decomposition of an adsorbed EtCp ligand to adsorbed cyclo[C(CHCH3)CHCHCHCH] and adsorbed H on Rh(211)
functional: harmonic transition-state theory on RPBE//rev-vdW-DF2
log10 of the rate constant of the forward reaction in s⁻¹ at 200 °C: 8.5
log10 of the rate constant of the forward reaction in s⁻¹ at 300 °C: 9.3
log10 of the rate constant of the forward reaction in s⁻¹ at 400 °C: 9.8
300 °C reverse rate constant per site at unit coverages, log10(k/s⁻¹): 8.1

wurtzite ZnO co-doped with Li (25% of cation sites) and Sc (25% of cation sites), 0 GPa, Zn24Li12Sc12O48 quasirandom supercell, single configuration
functional: r2SCAN+rVV10
remark: not checked against measurements
a-axis lattice parameter: 3.399 Å
unit-cell parameter c: 4.635 Å

low-density a-InGaZnO4 model with ρ = 5.53 g·cm⁻³, O atom (bonded to 2 Ga and 1 Zn; 2.55 Å from the defect) at an O vacancy (charge +2; the missing O was bonded to 1 Ga and 2 Zn; nearest metals Zn at 2.3 Å, Ga at 2.3 Å, Ga at 3.0 Å, Zn at 3.2 Å and Ga at 3.8 Å)
functional: LAK on r2SCAN geometries
remark: such values missed their lab check; a learned potential made the glass; includes a lasting rearrangement of the glass; the sign means little, as η is near 1
C_Q (e²qQ/h) of ¹⁷O: -4.10 MHz

gas-phase reaction LaCp2(NiPr2) → LaCp2 + NiPr2
functional: a collision-limit estimate on CCSD(T)//PBE0-D3(BJ)
remark: not checked against measurements; a large T1 diagnostic
upper-limit estimate of log10(k∞ / s⁻¹) at T = 200 °C: -19.9
upper-limit estimate of log10(k∞ / s⁻¹) at T = 300 °C: -13.0
upper-limit estimate of log10(k∞ / s⁻¹) at T = 400 °C: -8.1

hydroxylated (-111) facet of m-ZrO2 bearing 2.3 terminal and 2.3 bridging OH groups plus 2.3 adsorbed H2O per nm², surface Zr atom (bonded to 7 O; 2.7 Å below the surface's top heavy atom; one of 9 alike)
functional: r2SCAN on r2SCAN+rVV10 geometries
ground-state Bader charge of Zr: 2.65 e
final-state Bader charge of Zr, including the core-hole charge: 2.70 e
range of initial-state Zr 3d5/2 core-level shifts among like atoms (max − min): 0.21 eV

SiO2 (amorphous, surface OH: 4.1 nm⁻²), band of the O-H stretch of weakly hydrogen-bonded OH bonded to Si (the higher in wavenumber of 2 such; one mode per cell) at the reacting site before the step O-H* + O-MoCl4* → (O)2MoCl3* + HCl (earlier: MoCl5 binds at O-H and loses Cl as HCl), supercell cross-section 1.5 nm²
functional: PBEsol
remark: such values missed their lab check in r2SCAN+rVV10; one small patch, and a learned potential made the glass
harmonic wavenumber: 3568 1/cm

CH3C(O)CHC(CH2)O* + O* -> CH2C(O)CHC(CH2)O* + OH* on Co (0001)
functional: RPBE//rev-vdW-DF2
remark: the barrier may be too low, as DFT didn't follow the whole path
energy barrier measured from the isolated adsorbed reactants: 0.94 eV

the reaction CH3CH(CH3)NCHCNCH(CH3)CH3* → CH3CH(CH3)NCCHNC(CH3)CH3* + H* on Co/Si-terminated CoSi(100)
functional: harmonic transition-state theory on r2SCAN+rVV10//rev-vdW-DF2
remark: the same calculation in rev-vdW-DF2 missed its lab check on barriers; the slab's lower magnetic state isn't used
log10 of the rate constant of the forward reaction in s⁻¹ at 200 °C: 4.1
log10 of the rate constant of the forward reaction in s⁻¹ at 300 °C: 5.6
log10 of the rate constant of the forward reaction in s⁻¹ at 400 °C: 6.6
300 °C reverse rate constant per site at unit coverages, log10(k/s⁻¹): 9.4

Cl replacing W at the (114)[1-10] STGB in C11b WSi2, one solute per 0.82 nm² of boundary area
functional: PBEsol
remark: not checked against measurements; the solute relaxes over 1 Å off that site
min E_seg vs. substitutional solute in bulk WSi2 (E_seg < 0: segregation favored): -2.02 eV

amorphous In-Ga-Zn oxide (In:Ga:Zn = 1:3:2), O atom (neighbours Ga at 1.89 Å (which has 3 O), Zn at 1.98 Å (4 O), Zn at 2.06 Å (5 O), Zn at 2.08 Å (5 O); 2.72 Å from the defect) at an O vacancy (charge 0; the missing O was bonded to 3 Ga; nearest metals Ga at 1.4 Å, Ga at 1.6 Å, Ga at 3.3 Å, Zn at 3.3 Å and Zn at 3.3 Å), 1 eV broadening, energy scale calibrated to ZnO's measured peak
functional: r2SCAN with a full core hole
remark: such values missed their lab check; a learned potential made the glass
onset energy of the oxygen K-edge NEXAFS spectrum at the 0.25 Mb level: 531.76 eV
E_centroid (O K-edge XAS, 528–548 eV): 538.77 eV
O K-edge XAS peak position (1st of 3 peaks): 534.7 eV
energy of the 2nd of 3 peaks in the O K-edge XANES: 536.5 eV
energy position of peak 3 of 3 in the O K-edge absorption spectrum: 538.8 eV

SiF2(CH3)2(ads) on W(110)
functional: detailed balance with unit sticking on r2SCAN+rVV10//rev-vdW-DF2
remark: the same calculation in rev-vdW-DF2 missed its lab check on binding energies
log10(k_des/s⁻¹) at 200 °C: 10.3
log10(k_des/s⁻¹) at 300 °C: 11.2
log10(k_des/s⁻¹) at 400 °C: 11.9

the gas-phase ion-pair formation e⁻ + SnH(OMe) → Sn(OMe)⁺ + H⁻ + e⁻
functional: B2GP-PLYP-D3(BJ)//ωB97X-D3(BJ)
remark: not checked against measurements
thermochemical threshold Eth(0 K): 8.41 eV

Mo [Im-3m], manganese impurity atom on the (110) facet, (5 4 -1) vicinal without reconstruction, 11.5 Å wide terraces separated by steps running along [1-11], Mn–Mn spacing 8.1 Å parallel to the steps, with respect to Mn replacing an outermost-layer Mo atom midway between steps
functional: r2SCAN+rVV10 on rescaled PBEsol geometries
remark: not checked against measurements; a single point with large forces left, so relaxing it would change the energy; relaxed with another moment than this method's
site energy E_site of an impurity substituting for a host Mo atom in the step-edge row: -0.20 eV
site energy for substitution of a top-layer Mo atom at the foot of the step: 0.51 eV
energy of the adatom site at the step, with the extra Mo atom at its bulk chemical potential: -0.16 eV
E_site (solute adatom on the terrace, μ_Mo = E_bulk per atom): 0.56 eV

NH2-terminated AlN(0001) with NH3 replacing NH2 on one in four of the top Al atoms, C atom (in C4HF5; bonded to F and 2 C, and to N of the surface) of reacted hexafluorobutadiene (split into C4HF5 (with H from the slab, on N) and F (with no bond to the surface)), adsorption density 1.00 nm⁻²
functional: r2SCAN ΔSCF on r2SCAN+rVV10 geometries
remark: its lab check passed, but had no case like this; the slab has an unscreened polarization field; the slab's own field lowers the top's lines by roughly 0.55 eV against the substrate's; other products may be lower
C 1s BE (vs. E_vac of the adsorbate-free surface, one-point calibration to experiment): 292.26 eV

surface reaction Ti(C2H5)I3* → Ti(C2H4)I3* + H* on the Al-terminated γ-TiAl(110) surface
functional: rev-vdW-DF2
remark: this method puts whole depositions too far uphill
reaction energy for separately adsorbed reactants and products: 0.05 eV

entrance-channel complex of the gas-phase Mo(CO)5 + CH3CH2I → Mo(C2H5)I(CO)5 oxidative addition, singlet state
functional: PBE0-D3(BJ)//ωB97X-D3(BJ)
remark: not checked against measurements
enthalpy relative to the separated reactants at 298 K: -99.2 kJ/mol

second transition state in the aqueous cleavage of the Si-H bond of Si(OH)-H on an edge of a ten-atom cage cut from silicon and capped with H, as on a (100) face (a cluster model of silicon) by HF, 3 further explicit waters, etchant at 1 mol/L, associative path; at this point: Si-H breaks and H transfer
functional: ωB97M-V/SMD//B3LYP-D4
Si(central)–H(leaving) Wiberg index: 0.37
IAO net charge q(Si) of the central atom: 1.04 e
partial charge on the leaving hydrogen from intrinsic atomic orbital analysis: -0.30 e

the gas-phase reaction IrCp(CO)2 → IrCp(CO) + CO
functional: a collision-limit estimate on ωB97M-V//PBE0-D3(BJ) with Lindemann falloff
remark: not checked against measurements; a ground state's spin is unsure; the products need a change of spin
upper bound on the rate constant as log10(k/s⁻¹), 300 °C, 100 Pa N2: -6.1

a-In–Ga–Zn–O with cation ratio In:Ga:Zn = 10:1:1, O atom (bonded to 4 In; 3.06 Å from the defect) at an O vacancy (charge +2; the missing O was bonded to 3 In and 1 Zn; nearest metals In at 2.5 Å, In at 2.5 Å, In at 2.6 Å, Zn at 2.7 Å and In at 3.3 Å)
functional: LAK on r2SCAN geometries
remark: such values missed their lab check; a learned potential made the glass
C_Q (e²qQ/h) of ¹⁷O: -2.15 MHz

amorphous HfO2 with 6.7 OH per 100 Å² of surface, HfI4 adsorbed on a full inhibitor layer of acetylacetone (enol) (bound by Hacac + OH* → C5H7O2* + H2O; 3.3 per nm²), simulation cell cross-section 1.19 nm²
functional: r2SCAN+rVV10
remark: one patch of a glass that a learned potential made; the adsorbed precursor has a lower state, perhaps behind a barrier
minimum interatomic distance between I of the adsorbed molecule and H of the inhibitor layer: 3.11 Å
Hf height of the precursor above the pristine layer's top heavy atom: 2.3 Å
net Bader charge of the adsorbed molecule: 0.03 e

CH3CH2CH(ads) on Ru(0001)
functional: optB88-vdW//rev-vdW-DF2
remark: the same calculation in rev-vdW-DF2 missed its lab check
formation energy relative to CH4(g) and H2(g): 1.50 eV

gas-phase reaction SbMe2(tBu) → SbMe2 + tBu
functional: ωB97M-V//PBE0-D3(BJ)
bond dissociation enthalpy (BDE) at 298 K: 212.2 kJ/mol
reaction Gibbs free energy at 298 K and 1 bar: 154 kJ/mol
reaction Gibbs free energy at 500 K and 1 bar: 114 kJ/mol
reaction Gibbs free energy at 700 K and 1 bar: 75 kJ/mol

Si0.5Ge0.5(100), with OH on each dimer's Si and H on its Ge, on alternate sides of the row, etch step (*Ge)(*GeH)(*Si)Si(OH) + HF(g) → (*Ge)(*Si)SiF(OH) + *GeH2 (HF breaking the Si-Ge dimer bond), at the Si that starts bonded to O at 1.66, Si at 2.36, Ge at 2.40 and Ge at 2.46 Å, whose 2.46 Å bond breaks, 1.22 nm² cell
functional: transition-state theory on rev-vdW-DF2//r2SCAN+rVV10
remark: r2SCAN+rVV10 missed its lab check on barriers; one random arrangement of the alloy
log₁₀[r(1 Torr, 25 °C)/s⁻¹] for reaction from the gas phase (r per free site): -11.4
log₁₀[r(1 Torr, 250 °C)/s⁻¹] for reaction from the gas phase (r per free site): -5.3
log₁₀[r(1 Torr, 600 °C)/s⁻¹] for reaction from the gas phase (r per free site): -2.0
log10 of the elementary-step rate constant in s⁻¹ from the adsorbed state at T = 25 °C: -10.9
log10 of the elementary-step rate constant in s⁻¹ from the adsorbed state at T = 250 °C: -0.7
log10 of the elementary-step rate constant in s⁻¹ from the adsorbed state at T = 600 °C: 4.7

RuAl [Pm-3m], free-standing (100) slab, 0.75 nm thick,, ordered array of 5.6 oxygen adatoms per nm² on the upper face of 5 atomic layers ending in aluminum on both sides
functional: PBEsol on rescaled r2SCAN geometries
Fermi-level DOS normalized per conductor atom: 0.519 states/(eV atom)

the gas-phase dissociative electron attachment e⁻ + SiCl3(NiPr2) → SiCl3⁻ + NiPr2
functional: ωB97M-V//ωB97X-D3(BJ)
remark: not checked against measurements
thermochemical threshold Eth(0 K): 1.16 eV

bare TiN(100) surface, tricarbonyl(1,3-cyclohexadiene)ruthenium adsorbed, simulation cell cross-section 1.16 nm²
functional: optB88-vdW//r2SCAN+rVV10
remark: not checked against measurements
energy change on adsorption of the intact molecule (negative if bound): -1.34 eV

amorphous Si3N4 with 4.3 NH2 and 4.3 NH per nm², reaction Mo(CO)6 → Mo(CO)5* + CO at a full inhibitor layer of acetylacetone (enol) (bound by Hacac + NH2* → C5H7O2* + NH3; 3.4 per nm²), 1.16 nm² cell
functional: optB88-vdW//r2SCAN+rVV10
remark: not checked against measurements; from a constrained structure, not a true saddle; its edge-sharing tetrahedra may be unusually reactive; one patch of a glass that a learned potential made; the slab has a lower form
transition-state energy relative to the separated reactants: 5.52 eV
activation energy Ea referenced to the adsorbed state: 6.14 eV
ΔE‡ shift of the TS level by the inhibitor (inhibited − uninhibited, best site on each): 5.09 eV

Hf atom adsorbed on the surface of a freestanding 1T-HfSe2 monolayer
functional: r2SCAN+rVV10
remark: depends on the cell's size; not checked against measurements
binding energy of the free neutral atom to the sheet (positive if bound): 4.74 eV

the aqueous cleavage of the Si-C bond of SiF3-CH3 (a cluster model of a low-k organosilicate) by HF2⁻, 3 further explicit waters, etchant at 1 mol/L, associative path
functional: B3LYP-D4/C-PCM
remark: this method missed its lab check
free energy difference at 25 °C between the two points that fix the ωB97M-V barrier (upper minus lower): 136.0 kJ/mol

Cu3Au [Pm-3m], glide on (111) with slip vector 1/2[1-10], d = 2.16 Å between the atomic planes on either side of the cut
functional: LDA on r2SCAN geometries
remark: not checked against measurements
unstable stacking energy, atoms relaxed laterally as well as along the fault normal: 326 mJ/m²

4H-SiC, Cl_{C}-F_{i} associate, minimum-energy configuration at every charge state
functional: HSE06
remark: its two charges lie on unlike sites or axes; not checked against measurements
(2+/+) thermodynamic transition level above the valence band edge: 2.25 eV
pressure coefficient of the (+2/+1) transition level relative to the valence band maximum: 9 meV/GPa
pressure coefficient of the depth of the (+2/+1) charge transition level below the conduction band edge: -7 meV/GPa

InP (F-43m) with 6.25% of the P atoms replaced by Ge (1.2×10²¹ cm⁻³), regular array of uncharged dopant atoms, r2SCAN+rVV10-optimized cell of the undoped host, spin-orbit effects omitted
functional: r2SCAN
remark: the same calculation in HSE06 missed its lab check
computed bandgap shift upon doping, measured between the host-like band edges: -0.137 eV